DFT results

* Fe5AlSi4 in P4/mmm: HSE12 calculated energy band gap 0.0 eV
* monoclinic scandium telluride (Sc₂Te₃) in P2₁/m, No. 11, (010) facet, 4.1 Å film: HSE06 hybrid DFT calculated energy band gap 2.1 eV
* rhombohedral rubidium calcium chloride (RbCaCl₃) in R3c, No. 161, (112̄0) facet, 11.3 Å film: r2SCAN meta-GGA calculated energy band gap 5.6 eV
* tetragonal TaWGe₂Si₂ in P4/mmm, No. 123: HSE06 hybrid DFT calculated energy band gap 0.0 eV
* tetragonal BaMgAg intermetallic in I4/mmm, No. 139, (100) facet, 11.8 Å film: DFT-LDA calculated energy band gap 0.0 eV
* rhombohedral strontium nickel silicide (SrNiSi₂) in R3m, No. 160, (112̄0) facet, 9.7 Å film: DFT (PBEsol) calculated energy band gap 0.0 eV
* hexagonal zirconium iron antimonide (ZrFeSb) in P6₃mc, No. 186, (112̄0) facet, 4.3 Å film: HSE06 hybrid DFT calculated energy band gap 0.0 eV
* Ru2Ir2Co in R3m: DFT (PBEsol) calculated energy band gap 0.0 eV
* cubic potassium barium mercury antimonide (KBaHgSb) in F4̄3m, No. 216: N12-SX calculated energy band gap 1.3 eV
* In2GeTe in I-42d, (110) surface, 6.8 Å film: HISS calculated energy band gap 1.0 eV
* monoclinic ZrSnS₂Te₂ in Pm, No. 6, sheet, 2 layers: HSEsol calculated energy band gap 0.0 eV
* rhombohedral rubidium gold chloride (Rb₂AuCl) in R3̄m, No. 166: r2SCAN meta-GGA calculated energy band gap 3.1 eV